r2SCAN+rVV10 predicts that a Cu2 Mg1 Sn1 Te4(110) slab (P-42m) (terminated by MgSnTe2 over Cu2Te2) has a workfunction of 5.05 eV.

r2SCAN gives a (10-11)-oriented surface of breithauptite (nickel monoantimonide) (P63/mmc) (terminated by half a plane of Ni over Sb) an outward displacement of the outermost Ni atoms relative to the slab centre of -0.49 Å.

r2SCAN gives a Cu1 Ni1 Sb2(0001) slab (P-3m1) (terminated by Sb over Ni and, on the other side, terminated by Cu over Sb) a surface energy γ̄ (mean of top and bottom surfaces) of 0.89 J/m² and a mean surface stress (fxx + fyy)/2 (tension positive) of 1.3 N/m.

HSE06 gives an Al-for-Zr substitution (AlZr) in Mg1 N2 Zr1 (R-3m) a (0/-) CTL above the VBM of 0.00 eV and a (0/-) CTL below the CBM of 2.04 eV.

r2SCAN with HSE06 band edges gives interstitial Ca (Ca(i)) in dicalcium hexaborate (Ca2B6O11) (P21/c) a spectral width of the emission at room temperature (h⁺ capture, initial q = +1) of 1.08 eV.

HSE06 predicts that a Ba antisite on the Pt site (BaPt) in Ba2 O6 Pt1 Zr1 (Fm-3m) (remark: further charges may be stable) has a (-/2-) CTL above the VBM of 0.97 eV and a (-/2-) CTL below the CBM of 2.34 eV.

HSE06 predicts that a Bi1 Ca1 O3(10-17) slab (R3) (terminated by Bi over O, from the bulk band edges) has an ionisation energy of 5.01 eV.

r2SCAN predicts that a La3 Mg4 Zn4(001) slab (Immm) (terminated by half a plane of La over 2 Mg and, on the other side, terminated by half a plane of La over LaZn2) has a surface energy γ̄ (mean of top and bottom surfaces) of 0.94 J/m² and a mean surface stress (fxx + fyy)/2 (tension positive) of 0.6 N/m.

r2SCAN gives a random alloy of Mn0.25Ga0.75Pd2 (Pnma) a site-averaged size of the atomic-sphere spin moment on manganese of 4.14 Bohr magnetons.

r2SCAN predicts that the vacancy-Si pair (VZn–SiGa) in indium gallium zinc oxide (InGaZnO4) (P2/m) (ordered alloy structure) (remark: the host may rearrange around Si_Ga–v_Zn(+2); a lower state of Si_Ga–v_Zn(+2) may be missing) has a (2+/-) CTL above the VBM of -0.05 eV.

r2SCAN predicts that the (110) surface of CuAuSn (I4/mmm) (ending in Cu over AuSn) has a workfunction of 4.43 eV.

r2SCAN with HSE06 band edges predicts that Mg on Al's site in alpha-AlF3 (R-3c) (in the growth that favours it most) (remark: further charges may be stable) has a ΔHf (EF = E_VBM + Eg/2) of -0.98 eV.

r2SCAN gives a half-Heusler ScNiBi(100) slab (terminated by Ni over ScBi) a workfunction of 3.47 eV.

r2SCAN+rVV10 gives a neutral P vacancy defect (VP) in La6 P2 S1 Se3 (C2/m) (phosphorus chemical potential at its upper limit) a formation energy E_f of 4.63 eV.

HSE06 predicts that the (110) surface of CuRhSiS4 (Imma) (ending in half a plane of Cu over 2 S, from the bulk band edges) has an E_vac − E_CBM of 4.26 eV.

r2SCAN+rVV10 predicts that a random alloy of MoS1.273Te0.727 (R3m) has an E_f of -0.71 eV/atom.

r2SCAN gives an As1 Se1 Ti1(001) slab (Immm) (terminated by Se over Ti) a γ_surf of 1.06 J/m².

r2SCAN with HSE06 band edges gives an O-for-Sb substitution (OSb) in F1 Mg1 Sb1 Sr1 (P4/nmm) a (+/0) CTL above the VBM of 1.67 eV and a (+/0) CTL below the CBM of 0.02 eV.

r2SCAN with HSE06 band edges gives an As-for-Sb substitution (AsSb) in half-Heusler YPdSb (F-43m) (under the most favorable growth conditions for the defect) a formation energy at the VBM for charge state 0 of 0.42 eV.

r2SCAN with HSE06 band edges gives Fe vacancy in filled skutterudite CeFe4P12 (Im-3) (in the growth that favours it most) a formation energy at the VBM for charge state +2 of 2.03 eV.

r2SCAN predicts that a random substitutional alloy of Lu2TiSnO7 (Fd-3m) has an atomic volume of 11.9 Å³/atom.

r2SCAN with HSE06 band edges gives a Ge antisite on the Mg site (GeMg) in Ge2 Mg1 O5 (P-1) (remark: further charges may be stable) a spectral width of the emission at room temperature (h⁺ capture, initial q = 0) of 0.72 eV.

HSE06 predicts that a S3 Tl4(100) slab (P21/c) (terminated by S over 2 Tl, from the bulk band edges) has an ionisation energy of 4.52 eV.

r2SCAN with HSE06 band edges predicts that F vacancy in Mg3(BO3)F3 (P63/m) has a number of unpaired electrons per defect of charge +1 of 0.00, a number of unpaired electrons per defect of charge 0 of 1 and a number of unpaired electrons per defect of charge -1 of 0.00.